[r²SCAN] baddeleyite-type HfO2, (C_O + In_Hf) complex, q = +3, 3-fold coordinated O site, host O–Hf bond lengths 2.04–2.14 Å (remark: such values missed their lab check, which had only other elements): Hf 4f EB(defective) − EB(pristine) in the initial-state picture for an atom 3.0 Å from the defect centre = 0.94 eV, Hf 4f EB(defective) − EB(pristine) in the initial-state picture for an atom 3.5 Å from the defect centre = 0.80 eV, Hf 4f EB(defective) − EB(pristine) in the initial-state picture for an atom 3.9 Å from the defect centre = 0.45 eV